DFT results

Compound; Space group; Functional; Result
Pd5Au2; C2/c; r²SCAN; "resistivity times mean free path along worst axis 14.0 ×10⁻¹⁶ Ω m²; spin polarisation of current 45 %"
In3Se2S2; C2/m; r2SCAN+rVV10; resistivity times mean free path along worst axis 248 ×10⁻¹⁶ Ω m²
CaPd5In7; Imm2; r²SCAN; resistivity times mean free path along worst axis 22.2 ×10⁻¹⁶ Ω m²
Nb2Fe6B; I4/mmm; r²SCAN; resistivity times mean free path along worst axis 18.4 ×10⁻¹⁶ Ω m²
Ca2Pt3Ga4Sn; P-4m2; r²SCAN; resistivity times mean free path along worst axis 36.6 ×10⁻¹⁶ Ω m²
SrIn2Sn6; Cmmm; r²SCAN; resistivity times mean free path along worst axis 22.4 ×10⁻¹⁶ Ω m²
Ba2Au4SnBi3; P-4m2; r2SCAN+rVV10; resistivity times mean free path along worst axis 55.6 ×10⁻¹⁶ Ω m²
YRh2Al3; P6/mmm; r²SCAN; resistivity times mean free path along worst axis 16.2 ×10⁻¹⁶ Ω m²
Sc2Cu3Au; P4mm; r²SCAN; resistivity times mean free path along worst axis 22.4 ×10⁻¹⁶ Ω m²
Hf4Ni3Pd; Pmm2; r²SCAN; resistivity times mean free path along worst axis 17.9 ×10⁻¹⁶ Ω m²
La4Sn2O; P21/m; r²SCAN; "resistivity times mean free path along worst axis 115 ×10⁻¹⁶ Ω m²; spin polarisation of current 40 %"
FeCoRh; I4mm; r²SCAN; "resistivity times mean free path along worst axis 12.1 ×10⁻¹⁶ Ω m²; spin polarisation of current 54 %"
K2Th2PuTe6; C2/m; r2SCAN+rVV10; "resistivity times mean free path along worst axis 337 ×10⁻¹⁶ Ω m²; spin polarisation of current 96 %"
FeNiPt3; C2/c; r²SCAN; "resistivity times mean free path along worst axis 14.6 ×10⁻¹⁶ Ω m²; spin polarisation of current 60 %"
Ti5RuRh4; P4/mmm; r²SCAN; resistivity times mean free path along worst axis 16.5 ×10⁻¹⁶ Ω m²
Y2Zr4Al3C3; C2/c; r²SCAN; resistivity times mean free path along worst axis 73.8 ×10⁻¹⁶ Ω m²
SrZrTe4; Cmcm; r2SCAN+rVV10; resistivity times mean free path along worst axis 124 ×10⁻¹⁶ Ω m²
Mn2RhIr9; P4/mmm; r²SCAN; resistivity times mean free path along worst axis 14.6 ×10⁻¹⁶ Ω m²
CuCrTeO6; P42nm; r2SCAN+U; "resistivity times mean free path along worst axis 605 ×10⁻¹⁶ Ω m²; spin polarisation of current 100 %"
Ca3Pt4Ge4; Immm; r²SCAN; resistivity times mean free path along worst axis 42.2 ×10⁻¹⁶ Ω m²
Ti6Nb5Pt; Immm; r²SCAN; resistivity times mean free path along worst axis 11.3 ×10⁻¹⁶ Ω m²
Ru2RhPt; Pmma; r²SCAN; resistivity times mean free path along worst axis 6.83 ×10⁻¹⁶ Ω m²
mu-phase Ta7Fe6; -; r²SCAN; resistivity times mean free path along worst axis 44.5 ×10⁻¹⁶ Ω m²
PtTi3N2; P63/mmc; r²SCAN; resistivity times mean free path along worst axis 20.4 ×10⁻¹⁶ Ω m²
Rh4Ir5; Immm; r²SCAN; resistivity times mean free path along worst axis 5.04 ×10⁻¹⁶ Ω m²
La2Zn4Al3Si; P-4m2; r²SCAN; resistivity times mean free path along worst axis 40.0 ×10⁻¹⁶ Ω m²
TiRhPtZn; I-4m2; r²SCAN; resistivity times mean free path along worst axis 45.3 ×10⁻¹⁶ Ω m²
Ta3Pd2Pt2; Cmmm; r²SCAN; resistivity times mean free path along worst axis 34.9 ×10⁻¹⁶ Ω m²
MoNiP2; P63/mmc; r²SCAN; resistivity times mean free path along worst axis 21.2 ×10⁻¹⁶ Ω m²
hafnium disilicide; Fddd; r²SCAN; resistivity times mean free path along worst axis 14.5 ×10⁻¹⁶ Ω m²
La3N2Se; Cmcm; r²SCAN; "resistivity times mean free path along worst axis 68.1 ×10⁻¹⁶ Ω m²; spin polarisation of current 56 %"
Sc5ZrAu4; P4/mmm; r²SCAN; resistivity times mean free path along worst axis 30.0 ×10⁻¹⁶ Ω m²